{"compound": "breakdown of Ti(NH3)Cl2 already adsorbed on N/Ti-terminated TiN(100) into TiCl2* and NH3*", "method": "optB88-vdW//rev-vdW-DF2", "remark": "this method puts whole depositions too far uphill", "reaction energy with each species adsorbed separately [eV]": 0.05}
{"compound": "2×1-reconstructed Si(100) with both atoms of each dimer terminated by one H apiece", "system": "dicarbonyl(methylcyclopentadienyl)(nitrosyl)molybdenum adsorbed, slab cell with a surface area of 1.18 nm²", "method": "optB88-vdW//r2SCAN+rVV10", "remark": "not checked against measurements", "E_ads of the molecule (negative = bound) [eV]": -0.73}
{"compound": "amorphous SiO2 with 4.1 OH per nm²", "system": "band of the rock of CH3 bonded to C (mixed with the C-C stretch of CH2 bonded to C and Si; skeletal bend at Si bonded to C and three O; the lower in wavenumber of 2 such; one mode per cell) at the reacting site after the step O-H* + Si(nPr)(OMe)3 → O-Si(nPr)(OMe)2* + MeOH, 1.5 nm² cell", "method": "rev-vdW-DF2", "remark": "not checked against measurements; one small patch, and a learned potential made the glass; the product may have lower forms", "infrared band strength per cell for out-of-plane polarisation [km/mol]": 4.5}
{"compound": "a-Si:H supercell of composition H12Si108 (hydrogen atomic fraction 10%)", "system": "reaction Si-Si + H2O → Si-OH + H-Si of one molecule with one Si-Si bond, at one representative 2.35 Å bond, attacked Si coordinated to 4 Si, leaving Si coordinated to 4 Si at 98°, 100° and 102° to that bond", "method": "transition-state theory on r2SCAN+rVV10", "remark": "not checked against measurements; a learned potential made the glass; other bonds change too; may be several orders of magnitude too high; the highest of 3 saddles; no tunnelling or back reaction", "log₁₀ k (k in s⁻¹, from the reactant complex, 25 °C)": 0.0}
{"compound": "an O vacancy with added 2 H near the interface of amorphous HfO2 on monolayer WSe2", "system": "2.0 Å into the amorphous HfO2 from interface 1", "method": "HSE06+D3(BJ)", "remark": "one site in one model", "net spin magnetic moment in charge state +2 [μ_B]": 0.00}
{"compound": "aqueous cleavage of the Si-O bond of SiH2(OSiH3)-OSiH3 (a cluster model of hydrogen silsesquioxane) by water (helped by H3PO4)", "system": "explicit solvation by 3 further H2O, 1 mol dm⁻³ etchant, direct mechanism involving no adduct, as an alternative to the lowest route found", "method": "r2SCAN-D4/SMD//B3LYP-D4", "remark": "this method missed its lab check", "largest free energy barrier at 25 °C measured from the reactants or any preceding minimum [kJ mol⁻¹]": 70.3}
{"compound": "wurtzite-type AlN with zinc substituted on 8.33% and titanium on 8.33% of the cation sites", "system": "(0001) film, biaxial strain ε = -3%, one quasi-random cation arrangement in an Al40Zn4Ti4N48 cell", "method": "DFT (r2SCAN)", "remark": "not checked against measurements", "longitudinal bulk acoustic wave velocity along the c axis, open circuit [km/s]": 10.70}
{"compound": "AlNi", "space_group": "Pm-3m", "system": "antiphase domain boundary on (110), offset by 1/2[1-11], then slid in plane from the ideal geometry, ε⊥ = 3% (tensile), with the work term at fixed normal stress", "method": "LDA on r2SCAN geometries", "remark": "the same calculation in r2SCAN missed its lab check", "fault energy per unit area [mJ/m²]": 462}
{"compound": "BN", "space_group": "F-43m", "system": "As on N's site", "method": "hybrid DFT (HSE06)", "remark": "a charge may not be stable", "most positive stable charge [e]": 2}
{"compound": "substitutional hydrogen on an oxygen site, H_O, in amorphous indium gallium zinc oxide (In:Ga:Zn = 1:1:2)", "system": "mean value over the sites", "method": "HISS + transition-state theory with r2SCAN prefactors", "remark": "a learned potential made the glass; not checked against measurements", "lg(k/s⁻¹) at 100 °C of the lowest-barrier reaction turning metal-bound H into hydroxyl, q = +1": -5.0, "lg(k/s⁻¹) at 250 °C of the lowest-barrier reaction turning metal-bound H into hydroxyl, q = +1": 0.2, "lg(k/s⁻¹) at 400 °C of the lowest-barrier reaction turning metal-bound H into hydroxyl, q = +1": 3.1}
{"compound": "amorphous oxide with a metal composition of In:Ga:Zn = 3:1:2", "system": "In atom (bonded to 5 O and 1 H; to 6 O without the defect; 1.90 Å from the defect) at interstitial H (charge -1; as H on metal; nearest metals Ga at 1.7 Å, In at 1.9 Å, Zn at 2.2 Å, Ga at 3.0 Å and In at 3.4 Å)", "method": "LAK on r2SCAN geometries", "remark": "such values missed their lab check, which had only other elements; a learned potential made the glass; the structure isn't a minimum in HSE06; usually not the lowest form at this charge", "¹¹⁵In quadrupole coupling C_Q (eQV_zz/h) [MHz]": 157}
{"compound": "ferroelectric LiNbO3", "space_group": "R3c", "system": "Zn on Li's site", "method": "hybrid DFT (HSE06)", "distance between Zn and its nearest neighbor O in the +1 charge state [Å]": 2.02, "off-center displacement of Zn (charge state +1) [Å]": 0.04, "distance between Zn and its nearest neighbor O in the 0 charge state [Å]": 2.02, "off-center displacement of Zn (charge state 0) [Å]": 0.04}
{"compound": "amorphous InGaZnO4 of low density (4.75 g/cm³)", "system": "O atom (neighbours In at 2.07 Å (which has 5 O), Zn at 2.13 Å (5 O), In at 2.22 Å (5 O), In at 2.27 Å (5 O)), defect-free, quenched sample 1, 1 eV broadening, energy scale calibrated to ZnO's measured peak", "method": "r2SCAN with half a core hole", "remark": "such values missed their lab check; a learned potential made the glass", "photon energy at which the O K-edge absorption cross section first reaches 0.25 Mb [eV]": 531.12, "E_centroid (O K-edge XAS, 528–548 eV) [eV]": 538.42, "X-ray absorption peak energy Ep (O K edge, 1st of 4 peaks) [eV]": 533.1, "hν at the 2nd of 4 O K-edge absorption maxima [eV]": 538.0, "E_peak (O K-edge absorption, peak 3 of 4) [eV]": 542.5, "O K-edge XAS peak position (4th of 4 peaks) [eV]": 545.4}
{"compound": "amorphous oxide with a metal composition of In:Ga:Zn = 10:1:1", "system": "O atom (bonded to 3 In and 1 Zn; 3.58 Å from the defect) at interstitial H (charge +1; as a hydroxyl; nearest metals In at 2.5 Å, In at 2.6 Å, In at 2.7 Å, In at 2.9 Å and In at 3.1 Å)", "method": "DFT (r2SCAN)", "remark": "such values missed their lab check; a learned potential made the glass; includes a lasting rearrangement of the glass", "¹⁷O quadrupolar coupling constant C_Q [MHz]": -1.96, "EFG tensor asymmetry": 0.74}
{"compound": "cyclo[C(CHCH3)CHCHCHCHCH]* → cyclo[C(CHCH2)CHCHCHCHCH]* + H* on Ru(0001)", "method": "RPBE//rev-vdW-DF2", "remark": "not checked against measurements", "reaction energy with each species adsorbed separately [eV]": -0.10}
{"compound": "gas-phase reaction TaH5 + H2S → TaH4(SH) + H2", "method": "ωB97M(2)//PBE0-D3(BJ)", "remark": "not checked against measurements; the reactants first form a complex; the barrier from the reactants' complex may be much higher", "enthalpy of activation at 298 K (one step, relative to separated reactants) [kJ mol⁻¹]": -14.1}
{"compound": "MgO", "system": "Ag interstitial", "method": "DFT (r2SCAN)", "remark": "the spin is unsure; a lower state may be missing", "m_loc(Ag), q = 0, PAW-sphere projection [μ_B]": 0.16}
{"compound": "otherwise hydrogen-terminated Si(001) 2x1 surface", "system": "reaction Si2H6(g) → SiH3* + SiH3* (dissociative adsorption; SiH3 goes to the As atom and SiH3 to the Si atom) at the two atoms of one dimer (bare Si and bare As), lateral cell area of 2.36 nm²", "method": "transition-state theory on HSE06-D3(BJ)//r2SCAN+rVV10 with a CCSD(T) cluster correction", "remark": "r2SCAN+rVV10 missed its lab check on barriers", "log10(rate/s⁻¹) per free site from the gas at 1 Torr, 400 °C": 0.4, "log10(rate/s⁻¹) per free site from the gas at 1 Torr, 600 °C": 0.9, "log10(rate/s⁻¹) per free site from the gas at 1 Torr, 800 °C": 1.3, "log10(rate/s⁻¹) per free site from the gas at 1 Torr, 1000 °C": 1.6, "log10 k_ads→TS (k in s⁻¹) at 400 °C": 8.0, "log10 k_ads→TS (k in s⁻¹) at 600 °C": 9.0}
{"compound": "free-standing (001) slab of polar orthorhombic (Pca21) HfO2 with 7 cation layers", "system": "polar axis ∥ c, adsorbate-free, P+ and P− faces refer to the as-cut slab", "method": "HSE06 on r2SCAN+rVV10 geometries", "remark": "not checked against measurements; the film left that phase as it relaxed, and what it became depends on the search", "slab energy in excess of the bulk crystal divided by the total area of both surfaces [J m⁻²]": 1.440, "ΔE_tot w.r.t. the bulk P21/c phase [meV per cation]": 408.9, "vacuum level on the side the polarization points toward minus that on the opposite side [eV]": -0.07}
{"compound": "adsorbed SiCl + adsorbed H → adsorbed HCl + adsorbed Si over W(110)", "method": "harmonic transition-state theory on rev-vdW-DF2", "remark": "this method missed its lab check on barriers; only an estimate, as no saddle converged", "common logarithm of the rate constant of the forward reaction in s⁻¹ per site, at 200 °C and unit coverages": -10.0, "common logarithm of the rate constant of the forward reaction in s⁻¹ per site, at 300 °C and unit coverages": -5.9, "common logarithm of the rate constant of the forward reaction in s⁻¹ per site, at 400 °C and unit coverages": -2.9, "base-10 logarithm of the per-site reverse rate constant in s⁻¹ at 300 °C and unit coverages": 7.8}
{"compound": "clean (-111)-oriented monoclinic ZrO2 surface", "system": "surface Zr atom (bonded to 6 O, and to N of the adsorbate; 1.0 Å below the adsorbate-free surface's top heavy atom; one of 3 alike) beside the adsorbed product of the step Hf(NEtMe)4 → Hf(NEtMe)3* + NEtMe*, surface coverage 0.75 nm⁻²", "method": "r2SCAN on r2SCAN+rVV10 geometries", "remark": "the product may have lower forms", "Q_Bader of Zr (ground state) [e]": 2.60, "Bader charge on core-ionised Zr, counting the hole's positive charge [e]": 2.63, "range of initial-state Zr 3d5/2 core-level shifts among like atoms (max − min) [eV]": 0.27}
{"compound": "isolated neutral F–Mg atom pair", "system": "lowest-lying state found, taken as positive with the positive pole at Mg", "method": "scalar-relativistic r2SCAN", "remark": "the basis may hold a barely bound electron too tightly", "μ at 0.125 Å separation [D]": -0.29}
{"compound": "an adlayer of atomic O on Cu(111)", "system": "0.9 nm² cell", "method": "rev-vdW-DF2", "remark": "the surface itself rearranges; at best metastable in rev-vdW-DF2; lies above a mixture of thinner and denser layers in rev-vdW-DF2; may be far too high, as forms that rebuild the surface were set aside", "work function of the adsorbate-covered surface at 11.1 per nm² [eV]": 6.61, "mean Bader partial charge summed over each adsorbate, at 11.1 adsorbates per square nanometer [e]": -0.89}
{"compound": "hydroxyl-terminated α-Al2O3(0001) (15.3 μ-OH/nm²)", "system": "cell's unreacted O-H bonds (17, held in place) around the step O-H* + SiCl4 → O-SiCl3* + HCl, A_cell = 1.4 nm²", "method": "PBEsol Born charges", "remark": "not checked against measurements; rough, from few k-points", "sum of the infrared intensities of their stretching vibrations before the step, for light polarized along the surface normal [km/mol]": 97}